| crystal | space group | system | theory | remark | result |
|---|---|---|---|---|---|
| diamond cubic Si | Fd-3m | Zn on Si's site next to Zn on Si's site, in its lowest form at each charge | HSE06 | - | transition level above valence band (-1/-2) 0.58 eV; pressure coefficient of the transition level's height above the valence band (-1/-2) 3 meV/GPa; pressure coefficient of the transition level's depth below the conduction band (-1/-2) -20 meV/GPa |
| wurtzite GaN | - | Li-Zn pair (Li_Ga–Zn_Ga), spin state with total moment 1 μB for defect charge 0 and 2 μB for defect charge -1, metastable form of the defect at charge 0 | r2SCAN | may be a broken-symmetry spin state; this method missed its lab check | transition level above valence band (0/-1) 0.15 eV; transition level below conduction band (0/-1) 2.21 eV |
| baddeleyite-type HfO2 | - | F-Zr pair (F_O–Zr_Hf), energetically preferred configuration in each charge state | r2SCAN | its two charges lie on unlike sites or axes; one charge would lose its carrier to a band; not checked against measurements | transition level above valence band (0/-1) 4.74 eV; pressure coefficient of the transition level's height above the valence band (0/-1) 15 meV/GPa; pressure coefficient of the transition level's depth below the conduction band (0/-1) -9 meV/GPa |
| 4H-SiC | P63mc, no. 186 | Cl incorporated on the C sublattice complexed with vanadium incorporated on the Si sublattice, on the quasi-cubic site of C and the quasi-cubic site of Si, net spin 1 μB at charge +3 and 2 μB at charge +2 | r2SCAN | this method missed its lab check | transition level above valence band (+3/+2) 0.41 eV; transition level below conduction band (+3/+2) 2.20 eV |